Simulation summary

crystal, symmetry, theory, volume [Å³ per atom]
ordered Na0.5Li1.5MoTcO6, Pn-3, r2SCAN+U, 10
Fe3Ni4, I4/mmm, r²SCAN, 11
Pt2TiGe, Pnma, r²SCAN, 16
In2Hf2(Se2)(P2Se6)Se4, P-1, r2SCAN+rVV10, 25